DFT results

Compound & Functional & Remark & E$_{diss}$ at 0 K [eV] \\
\hline
SiFBr + Cl⁺ dissociation channel of isolated SiFClBr⁺ & ωB97M-V//ωB97X-D3(BJ) & not checked against measurements & 7.69 \\
the gas-phase dissociation MoCl3Br2⁻ → MoCl3Br⁻ + Br & ωB97M-V//ωB97X-D3(BJ) & not checked against measurements; unsure, as CCSD(T) disagrees & 2.50 \\
breakup of the free negative ion CClI$_3$⁻ into CI$_3$ and Cl⁻ fragments & ωB97M-V//ωB97X-D3(BJ) & not checked against measurements & 1.14 \\
[B(OH)]⁺ → [OH]⁺ + B (gas phase) & ωB97M-V//ωB97X-D3(BJ) & not checked against measurements & 10.09 \\
the gas-phase dissociation WOF4⁻ → WOF3 + F⁻ & ωB97M-V//ωB97X-D3(BJ) & not checked against measurements & 4.63 \\
gas-phase dissociation HfCl(OMe)3⁺ → Hf(OMe)3⁺ + Cl & ωB97M-V//ωB97X-D3(BJ) & not checked against measurements & 1.81 \\
the gas-phase dissociation CClBrI2⁺ (rearranged) → CClI2⁺ + Br & ωB97M-V//ωB97X-D3(BJ) & not checked against measurements & 0.61 \\
SiBr$_2$ + O⁺ dissociation channel of isolated SiOBr$_2$⁺ & ωB97M-V//ωB97X-D3(BJ) & not checked against measurements & 8.82 \\
reaction TaF$_2$(OH)⁺(g) → TaF$_2$⁺(g) + OH(g) & ωB97M-V//ωB97X-D3(BJ) & not checked against measurements & 6.11 \\
gas-phase dissociation CuCp(SMe2)⁺ → Cu(SMe2)⁺ + Cp & ωB97M-V//ωB97X-D3(BJ) & not checked against measurements & 2.11 \\
removal of one neutral chlorine atom from WCl$_3$Br⁺ in vacuum to leave WCl$_2$Br⁺ & ωB97M-V//ωB97X-D3(BJ) & not checked against measurements; a ground state's spin is unsure & 3.85 \\
breakup of the gaseous Se(OH)⁺ ion into a singly charged selenium cation and neutral OH & ωB97M-V//ωB97X-D3(BJ) & not checked against measurements & 3.40 \\